First-principles data

Within PBEsol (partly with r2SCAN force constants) + T-matrix, a H_O center in monoclinic hafnium(IV) oxide (net defect charge -1, hydrogen shifted from the triply coordinated oxygen position on relaxation) (remark: not checked against measurements; the defect's scattering is probably a little low; a charged defect's resonance can depend on the cell's size; the change in the bonds probably reaches beyond the atoms calculated; the host's anharmonic force constants fit less well than usual; rough, as an atom is too loosely held to be harmonic) is found to have a lowest resonant phonon-scattering frequency (sharp or broad, from the scattering phase shifts) of 2.3 THz.
Within hybrid DFT (HSE06), a Te_O center in α-aluminum(III) oxide (spin state with total moment 1 μB for defect charge -1 and 0 μB for defect charge -2) (remark: one charge is never the lowest (negative U); from an extrapolated curve; such values missed their lab check) is found to have a relaxation energy (charge -2, from the geometry of charge -1) of 1.58 eV and a Huang Rhys factor (charge -2, from the geometry of charge -1) of 22.
An Ag_Mo center in 3R-moly disulfide (space group R3m) (using elemental reference phases for the atomic chemical potentials) was studied in hybrid DFT (HSE06) (remark: a hybrid suits this metal reservoir poorly; not checked against measurements), where its formation energy with Fermi level in mid gap equals 7.19 eV, its most stable charge with Fermi level in mid gap equals -1 e, its formation energy with Fermi level at valence band top (charge 0) equals 7.44 eV and its formation energy with Fermi level at valence band top (charge -1) equals 7.84 eV.
The band of the torsion of OH bonded to Hf (one mode per cell) at the reacting site before the step Hf-O-H* + SiMe3(NMe2) → Hf-O-SiMe3* + HNMe2 (earlier: HfCl4 binds at O-H and loses Cl as HCl, then H2O replaces the grafted group's Cl with OH, releasing HCl (three times)) on low-cristobalite SiO₂(101) (single-silanol coverage: 4.9 nm⁻²) (1.6 nm² surface cell) was studied in DFT (PBEsol) (remark: not checked against measurements; less sure, as it couples to atoms that were held; rough, from few k-points), where its infrared intensity (per cell, summed over both in-plane directions) equals 31 km/mol.